Computed values

Calculations on an O vacancy near the interface of nitrided SiO2 on 4H-SiC(11-20) (layer: amorphous SiO₂, distance from interface 1: 4.6 Å, bonded atoms: 2 Si) with r2SCAN meta-GGA (remark: one site in one model; one charge is only metastable; the same calculation in HSE06 missed its lab check) yield a transition level above valence band of 4H-SiC (+2/0) of -0.49 eV and a transition level above valence band of 4H-SiC (+1/0) of -1.59 eV.